Simulation summary

HSE06 hybrid DFT run on Nb1 Pt2 (Immm, orthorhombic) finished: electronic density of states near the Fermi level (within about 0.4 eV) = 0.426 states/eV per atom
DFT-LDA run on eta2-AlCu (C2/m), Ga substituting for Cu (site 2 of 3), 6.67% Ga finished: electronic density of states near the Fermi level (within about 0.4 eV) = 0.229 states/eV per atom
DFT-LDA run on C2 S1 Se1 Ti4 (P-6m2, hexagonal), F replacing S, substitution level 1/4 finished: electronic density of states near the Fermi level (within about 0.4 eV) = 0.394 states/eV per atom
HSE03 run on Ta2Sn3Se10 (P-3m1), neutral Li interstitial, 45-atom cell finished: electronic density of states near the Fermi level (within about 0.4 eV) = 0.311 states/eV per atom
HISS run on VPt4Ni3 (I4/mmm), neutral H interstitial, 32-atom cell finished: electronic density of states near the Fermi level (within about 0.4 eV) = 0.288 states/eV per atom, spin polarisation of the electronic states near the Fermi level = -12.22 %, largest on-site spin moment = 1.559 μB
vdW-DF-cx run on Zr2AgS4 (Fd-3m), Se substituting for S, 1 in 32 finished: electronic density of states near the Fermi level (within about 0.4 eV) = 0.412 states/eV per atom
HSE06 hybrid DFT run on Mn4FeNi15 (P4/mmm) finished: electronic density of states near the Fermi level (within about 0.4 eV) = 0.272 states/eV per atom, spin polarisation of the electronic states near the Fermi level = -16.29 %, largest on-site spin moment = 3.939 μB
DFT (PBEsol) run on Fe3Co3Ni2 (R-3m), Pt substituting for Ni, 25% Pt finished: electronic density of states near the Fermi level (within about 0.4 eV) = 1.247 states/eV per atom, spin polarisation of the electronic states near the Fermi level = -40.85 %, total spin moment ms of the cell = 27.1 μB, largest on-site spin moment = 2.599 μB
HSE03 run on Fe1 Ga3 Mg2 (P6₃/mmc, hexagonal) finished: electronic density of states near the Fermi level (within about 0.4 eV) = 0.266 states/eV per atom, spin polarisation of the electronic states near the Fermi level = -9.94 %, largest on-site spin moment = 2.599 μB
vdW-DF-cx run on As2 Fe1 Zr1 (P4/nmm, tetragonal), neutral As antisite on the Fe site, supercell of 32 atoms finished: electronic density of states near the Fermi level (within about 0.4 eV) = 0.670 states/eV per atom
r2SCAN+SOC run on Hf2 N4 Nb1 Zr1 (R-3m, rhombohedral), Pb replacing Zr, substitution level 1/4 finished: electronic density of states near the Fermi level (within about 0.4 eV) = 0.326 states/eV per atom
HSE06 hybrid DFT run on Cu1 Pt12 Rh3 (P4/mmm, tetragonal) finished: electronic density of states near the Fermi level (within about 0.4 eV) = 1.054 states/eV per atom
HISS run on Rh2 Sr3 Zn1 (R-3c, rhombohedral), La replacing Sr, substitution level 1/12 finished: electronic density of states near the Fermi level (within about 0.4 eV) = 0.361 states/eV per atom
BLYP run on Ba2RuSnO6 (Fm-3m) finished: electronic density of states near the Fermi level (within about 0.4 eV) = 0.383 states/eV per atom, spin polarisation of the electronic states near the Fermi level = -74.70 %, largest on-site spin moment = 1.358 μB
HSE03 run on Cu1 In3 Ir2 Mg3 (P-62m, hexagonal) finished: electronic density of states near the Fermi level (within about 0.4 eV) = 0.356 states/eV per atom
HSE06 hybrid DFT run on ordered Ba₀.₂₅Ca₀.₇₅Al₂ (P3m1, trigonal), neutral Ca vacancy (next to 12 Al and 4 Ca), supercell of 36 atoms finished: electronic density of states near the Fermi level (within about 0.4 eV) = 0.416 states/eV per atom
r2SCAN+SOC run on ordered Zr₂Ge₀.₅Si₀.₅ (P4/mcc, tetragonal), neutral Kr at an interstitial site, supercell of 24 atoms finished: electronic density of states near the Fermi level (within about 0.4 eV) = 0.490 states/eV per atom
AM05 run on ScPd5Sb (P4/mmm), neutral Pd vacancy (12-fold site), 28-atom cell finished: electronic density of states near the Fermi level (within about 0.4 eV) = 0.279 states/eV per atom
HSE06 hybrid DFT run on Mo7WN8 (C2/m) finished: electronic density of states near the Fermi level (within about 0.4 eV) = 0.290 states/eV per atom
SCAN+rVV10 run on A15 Ti₃Au finished: electronic density of states near the Fermi level (within about 0.4 eV) = 0.990 states/eV per atom
DFT (PBEsol) run on Mo1 O5 V1 (P4/n, tetragonal), Ta replacing Mo, substitution level 1/4 finished: electronic density of states near the Fermi level (within about 0.4 eV) = 0.256 states/eV per atom, total spin moment ms of the cell = 0.000 μB, largest on-site spin moment = 0.000 μB
OFR2 run on In3N2As (P3m1), S substituting for N (site 1 of 2), 1 in 8 finished: electronic density of states near the Fermi level (within about 0.4 eV) = 0.153 states/eV per atom
HSE06 hybrid DFT run on Ga1 La5 Ru2 (Fmmm, orthorhombic), Y replacing La (site 1 of 3), substitution level 1/20 finished: electronic density of states near the Fermi level (within about 0.4 eV) = 0.735 states/eV per atom
DFT (PBEsol) run on Co5 Ga1 Mn4 (P4/mmm, tetragonal), Fe replacing Co (next to 6 Co and 8 Mn), substitution level 1/20 finished: electronic density of states near the Fermi level (within about 0.4 eV) = 0.825 states/eV per atom, spin polarisation of the electronic states near the Fermi level = 70.58 %, total spin moment ms of the cell = 63.84 μB, largest on-site spin moment = 2.725 μB
r2SCAN meta-GGA run on La2CoNiN (P4/mmm) finished: electronic density of states near the Fermi level (within about 0.4 eV) = 0.614 states/eV per atom
DFT (PBEsol) run on Al6 Co5 Ru1 (C2/m, monoclinic), Ni replacing Co (site 1 of 3), substitution level 1/15 finished: electronic density of states near the Fermi level (within about 0.4 eV) = 0.365 states/eV per atom
vdW-DF2 run on La3TiPd12 (P4/mmm) finished: electronic density of states near the Fermi level (within about 0.4 eV) = 0.294 states/eV per atom
HSE12s run on Nb3W3Mo2 (Immm), neutral N interstitial, 32-atom cell finished: electronic density of states near the Fermi level (within about 0.4 eV) = 0.401 states/eV per atom
WC run on Cu1 Nb2 Sb3 (P-4m2, tetragonal) finished: electronic density of states near the Fermi level (within about 0.4 eV) = 0.597 states/eV per atom
r2SCAN-L run on Rh3Ga2Al2 (R-3m) finished: electronic density of states near the Fermi level (within about 0.4 eV) = 0.414 states/eV per atom
HSE06 hybrid DFT run on N6 Nb5 Zr1 (R32, rhombohedral), neutral O at an interstitial site, supercell of 48 atoms finished: electronic density of states near the Fermi level (within about 0.4 eV) = 0.219 states/eV per atom
HSE12 run on Mo3 Te8 Ti1 (Pmm2, orthorhombic), Bi replacing Te (site 3 of 4), substitution level 1/16 finished: electronic density of states near the Fermi level (within about 0.4 eV) = 0.183 states/eV per atom